{"compound": "Cu", "space_group": "Fm-3m, No. 225", "system": "cleavage fracture on a (100) plane decorated with Ru_Cu substitutional defects, 3.92 Ru atoms/nm² (1 per 4 primitive surface cells), charge-neutral supercell, cleaved between atomic layers 1.79 Å apart", "method": "RPBE on rescaled r2SCAN geometries", "remark": "the same calculation in r2SCAN missed its lab check; may be of another magnetic state", "E_seg per Ru atom (bulk → relaxed cleavage surface, negative values weaken cohesion) [eV]": 0.68, "relative change in relaxed W_sep vs. the pure crystal [%]": 16.2}